At the SevenNet-0 (machine-learned potential) level, tetragonal Sr2TiNbSe6 (P4/mmm, tetragonal) shows a volume of 26.6 Å³/atom.